DFT results

1. O4 Te1 Zn1 (Pnma): PBE+D3(BJ) (remark: doubtful: it includes the strain energy of another functional's geometry) E_form -1.02 eV per atom
2. ordered Ta₀.₅Nb₀.₅Te₄ (P422): MACE-MPA-0 (machine-learned potential) bulk modulus 42 GPa
3. Hf1 Pd1 Se4 (P2/m): rev-vdW-DF2 average volume per atom 22.7 Å³/atom
4. Pr2Fe6Sn3 (Amm2): DFT-PBE E_form -0.11 eV per atom
5. Ba1 Cd1 Se2 (R3̄m), at 6 gigapascals: DFT-PBE average volume per atom 26.7 Å³/atom
6. Cu1 I1 Lu1 N1 (P3m1): DFT-PBEsol mass per unit volume 8.145 g/cm³, mean nearest-neighbor separation 2.157 Å, cell length a 3.717 Å, c 6.465 Å, first-shell ⟨d⟩ at the N site 1.858 Å
7. PtSSe (P1): DFT (LDA) (remark: doubtful: it includes the strain energy of another functional's geometry) energy relative to the ordered P3m1 structure -0.203 meV/atom
8. Br1 I1 Pb1 (R3m), +2.4% equibiaxial strain in (0001): rev-vdW-DF2 E_strain 3.326 meV/atom, mean in-plane normal stress in the tension-positive convention 0.570 GPa